Computed values

Mg$_{2}$PtCd (Fm$\bar{3}$m) / DFT (r2SCAN) / volume 17.5 Å³ per atom
La$_{3}$Ta$_{2}$N$_{6}$ (I4/mmm) / DFT (r2SCAN) / net moment 0.00 μB per atom
Zn$_{2}$ScO$_{2}$N (P$\bar{3}$m1) / HSE06+D3 / calculated band gap 2.02 eV
Nb5NiSn3 (P63/mcm) / DFT (r2SCAN) (remark: the magnetic order is undecided) / net moment 0.09 μB per atom